| crystal | symmetry | system | method | remark | result |
|---|---|---|---|---|---|
| β-Ga2O3 (C2/m) containing W_Ga defects at 9.5×10²⁰ cm⁻³ (2.5% of all Ga sites) | - | r2SCAN cell dimensions of the dopant-free crystal, periodic neutral dopants on 6-coordinate sites with O ligands, spin-orbit effects excluded | LAK on r²SCAN geometries | not checked against measurements; dopant states pin the Fermi level, so the carrier count is an estimate | shift of the lowest majority-spin component of the split CBM relative to the undoped CBM 0.045 eV; spectral weight carried by the lowest component of the split majority-spin conduction band edge 78 %; shift ΔE of the second-lowest CBM-derived majority-spin level upon doping 0.201 eV; spectral weight of the second-lowest level into which the conduction band edge splits (majority spin) 15 % |
| splitting of a free GeH3(SH) molecule into neutral GeH2(SH) and H fragments | - | - | B2GP-PLYP-D3(BJ)//ωB97X-D3(BJ) | not checked against measurements | D_0 3.37 eV |
| non-crystalline In–Ga–Zn oxide with [In]:[Ga]:[Zn] = 1:1:2 | - | O atom (neighbours Ga at 1.87 Å (which has 4 O), Zn at 1.99 Å (4 O), In at 2.09 Å (4 O), Zn at 2.28 Å (5 O); 3.78 Å from the defect) at an O vacancy holding one H (charge 0; as H on metal; the missing O was bonded to 2 In and 2 Zn; nearest metals In at 1.9 Å, Zn at 2.0 Å, Zn at 2.2 Å, In at 2.7 Å and Zn at 3.5 Å) | LAK on r²SCAN geometries | not checked against measurements; a learned potential made the glass; this form is never the stable one in HSE06 | ¹⁷O Fermi contact term -39.9 MHz; smallest-magnitude principal value of the ¹⁷O hyperfine tensor -30.8 MHz; principal ¹⁷O HFCC (middle in magnitude) -31.1 MHz; principal ¹⁷O HFCC (largest in magnitude) -57.7 MHz |
| hexagonal palladium silicide | No. 189 | vacant Pd site | r²SCAN + transition-state theory with r²SCAN vibrations | this method missed its lab check on diffusion in compounds; the vibrations may not be converged with the k-points; the crystal distorts easily, so it may depend on the cell; may be far off, as the crystal is nearly unstable; an unusually small prefactor, for which the harmonic approximation is untested | log10 of the defect diffusivity in the basal plane in cm²/s at 300 °C -13.1 |
| a-SiO2 with 4.1 F/nm² | - | reaction HfCp(NMe2)3 → Hf(C5H5)(NMe2)2* + NMe2* (opening one of the surface's Si-O bonds; HfCp(NMe2)3 = (cyclopentadienyl)tris(dimethylamido)hafnium), 1.45 nm² supercell | r²SCAN+rVV10 | one patch of a glass that a learned potential made; the slab has a lower form | d_TS(Hf–O) of the bond formed in the reaction 2.17 Å; d_TS(N–Si) of the bond formed in the reaction 1.78 Å; Hf–N separation at the saddle point for the bond that breaks 2.57 Å; O–Si separation at the saddle point for the bond that breaks 2.24 Å; lower limit on the imaginary-mode wavenumber at the TS 67 cm⁻¹ |
| gallium phosphide | - | O-on-P substitution, chemical potentials referenced to the elemental phases | r²SCAN with HSE06 band edges | not checked against measurements | midgap formation energy -0.25 eV; stable charge state q at midgap E_F 1 e |
| TiN(001)/monoclinic HfO2(010)/TiN(001) capacitor with excess oxygen (3.7 atoms/nm²) | - | Ti atom (bonded to 2 O at 1.91 to 2.51 Å and 5 N at 2.11 to 2.40 Å; bonded to the added O; 0.3 Å outside the electrode's outer plane) at interstitial O (2.0 Å into the monoclinic HfO2(010) from the electrode's outer plane) in a stack | r²SCAN | one small model of the interface; includes a wider rearrangement of the stack | ground-state atoms-in-molecules (AIM) charge on Ti 2.05 e |
| L12 Pt3Ag | Pm-3m | r2SCAN structure | r²SCAN+SOC + Boltzmann transport with a constant mean free path | the same calculation in r2SCAN missed its lab check | ordinary R_H (295 K, B → 0) -0.365 ×10⁻¹⁰ m³/C |